Computed values

With DFT (r2SCAN), we obtain for Si replacing N (Si_N) (site 2 of 6) in indium gallium aluminum nitride In₂GaAl₃N₆ [Pm, #6] (4.17% Si) a cell parameter a of 4.649 Å, a cell length b of 3.234 Å, a c of 9.967 Å, a doped-site bond distance d_avg, averaged over the 4 nearest neighbours of 2.357 Å and a ΔV/V (per-atom volumes) of 2.968 %.
With r2SCAN+SOC, we obtain for intermetallic Y₂RhSn [P2₁/m, #11] (remark: doubtful: it includes the strain energy of another functional's geometry) a formation energy of -0.88 eV/atom.
With DFT (r2SCAN), we obtain for the zinc cadmium mercury arsenide Zn₂CdHgAs₈ [C222, #21] a formation energy of -0.10 eV/atom.
With DFT-PBEsol, we obtain for Cr substituting for Fe (site 4 of 4) in Fe4PtPd2Ni3 [P4mm] (25% Cr) a density of states within about 0.4 eV of the Fermi energy of 0.986 states/eV per atom, a spin polarization P close to the Fermi level of -21.77 %, a total magnetic moment per cell of 9.979 μB and a maximum site-projected spin moment of 2.799 μB.
With hybrid DFT (HSE06), we obtain for Bi substituting for Ca in Na3Ca3AlSb4 [P63mc] (1 in 12) a calculated widest gap in the density of states around EF of 0.517 eV and a calculated energy of the lowest unoccupied state relative to the highest occupied state of 0.000 eV.
With DFT-PBEsol, we obtain for the (0001) facet of intermetallic Hf₂CuZn₆ [P3̄m1, #164] (11.1 Å film) a density of states within about 0.2 eV of the Fermi energy of 0.871 states/eV per atom.
With PET-OMAD-S (machine-learned potential), we obtain for intermetallic Mg₂ZrIr₃ [Cmmm, #65] a lowest optical phonon frequency at Γ (imaginary shown as negative) of 79.12 cm⁻¹.
With DFT (r2SCAN), we obtain for C substituting for N (site 3 of 6) in In2Al2N3Sb [Pm] (1 in 12) a cell parameter a of 6.390 Å, a cell length b of 3.481 Å, a c of 11.97 Å, a doped-site bond distance d_avg, averaged over the 2 nearest neighbours of 1.946 Å and a ΔV/V (per-atom volumes) of 0.037 %.
Experiment gives undoped SiC (2H, P63mc) a band gap of 3.2 eV. With optB88-vdW, we obtain for Ir replacing Si (Ir_Si) in wurtzite SiC (6.25% Ir) (remark: doubtful: the moment doesn't fit the electron count, so bands are partly filled on this k-mesh) a calculated widest gap in the density of states around EF of 0.980 eV and a calculated energy of the lowest unoccupied state relative to the highest occupied state of 0.000 eV.
Calculations on Cu replacing In (Cu_In) in wolframite-type InVO₄ [P2/c, #13] (1 in 4) with rMS-RPBEl yield a total magnetic moment per cell of 2 μB and a maximum site-projected spin moment of 0.884 μB.
Calculations on Ru substituting for Co (site 1 of 2) in Co2NiCuAl4 [Pmm2] (1 in 8) with DFT-PBEsol yield a density of states within about 0.4 eV of the Fermi energy of 0.411 states/eV per atom.
With hybrid DFT (HSE06), we obtain for a neutral S-on-Mg antisite in BaMg2S3 [Immm] (30-atom cell) a calculated widest gap in the density of states around EF of 2.827 eV and a calculated energy of the lowest unoccupied state relative to the highest occupied state of 2.827 eV.
With DFT (r2SCAN), we obtain for In2Ga2N3As [R3m] a volume per atom of 16.1 Å^3/atom.
Calculations on the (100) facet of calcium ruthenium boride CaRuB [P4/nmm, #129] (9.9 Å film) with DFT-PBEsol yield an electron work function of 3.56 eV.
With hybrid DFT (HSE06), we obtain for a neutral Al antisite on the Ir site (Al_Ir) in intermetallic IrRh₄Al₅ [P4/mmm, #123] (40-atom cell, from the pure elements) (remark: doubtful: it includes the strain energy of another functional's geometry) an E_form of 3.01 eV.
Calculations on the (101) facet of niobium telluride Nb₅Te₄ [I4/m, #87] (6.8 Å film) with DFT (r2SCAN) yield a density of states within about 0.2 eV of the Fermi energy of 0.543 states/eV per atom.
With PET-OMat-S (machine-learned potential), we obtain for the (110) surface of HfPdNi [I4mm] (11.6 Å film) a surface energy σ of 1.52 J/m2.
Calculations on the (100) facet of intermetallic SrMg₄Ga₂ [Cmmm, #65] (6.8 Å film) with PET-OMAD-S (machine-learned potential) yield a surface energy σ of 0.80 J/m2.
With DD-r2SCANH, we obtain for In replacing Zn (In_Zn) (3-fold site) in magnesium zinc tungsten oxide MgZn₂WO₆ [R3, #146] (1 in 8) (remark: doubtful: the k-mesh, or the interpolation on it, may be too coarse) a calculated energy of the lowest unoccupied state relative to the highest occupied state of 0.267 eV.
Calculations on the (101̄1) facet of intermetallic TiRh₃ [P6₃/mmc, #194] (9.5 Å film) with rev-vdW-DF2 (remark: doubtful: it includes the strain energy of another functional's geometry) yield a surface energy σ of 2.74 J/m2.
Calculations on the hafnium platinum germanide HfPtGe [P6̄2m, #189] with PET-OMat-S (machine-learned potential) yield a lowest optical phonon frequency at Γ (imaginary shown as negative) of 39.45 cm⁻¹.
With DFT (LDA), we obtain for the (100) facet of In₃SbTe₂ [Immm, #71] (6.5 Å film) a density of states within about 0.2 eV of the Fermi energy of 0.554 states/eV per atom.
Calculations on K₂TeIBr₃ [Fmm2, #42] with PET-MAD-S 1.6 (machine-learned potential) yield a volume per atom of 38.1 Å^3/atom.
With rVV10, we obtain for a two-dimensional structure of aluminum chloride AlCl₃ [R3̄, #148] (3 layers) (remark: doubtful: the result may have an error that comes from the set-up or the analysis) an effective mass of electrons of 0.74 m_0.
With DFT (r2SCAN), we obtain for Hf substituting for La (8-fold site) in La4CuO7 [C2/m] (25% Hf) (remark: doubtful: the result may have an error that comes from the set-up or the analysis) a doped-site bond distance d_avg, averaged over the 8 nearest neighbours of 2.580 Å.
With r2SCAN+D3(BJ), we obtain for Br replacing Cl (Br_Cl) in a sheet of SbSeCl (1 in 12) (remark: doubtful) an electron affinity of 4.38 eV.
With DFT (r2SCAN), we obtain for a neutral vacancy on the In sublattice (V_In) in scandium indium aluminum nitride ScInAl₂N₄ [Pmm2, #25] (32-atom cell) an average nearest-neighbor outward relaxation at the defect site of 0.069 Å and a max. displacement of host atoms of 0.142 Å.
Calculations on Ca replacing Mg (Ca_Mg) (next to 1 Al, 4 Cu and 8 Mg) in intermetallic Mg₂CuAl [P4mm, #99] (1 in 16) with AM05 (remark: doubtful: it includes the strain energy of another functional's geometry) yield a ΔE_sub of 0.11 eV.
With PET-OMat-S (machine-learned potential), we obtain for intermetallic Co₄Pd [P3̄m1, #164] a formation energy of 0.06 eV/atom.
Calculations on a two-dimensional structure of 12H-CdI₂ [P3̄m1, #164] (1 layer) with rev-vdW-DF2 yield an ionization energy of 6.44 eV.
Calculations on MnMo₅Ru₂C₄N₄ [P3m1, #156] (close pair) with DFT (r2SCAN) yield a cell parameter a of 5.738 Å, a c of 11.08 Å and a d_min(Mn–Mn) of 2.649 Å.
Calculations on intermetallic MgLa₆Sn [P4/mmm, #123] with DFT (r2SCAN) yield a volume per atom of 33.0 Å^3/atom.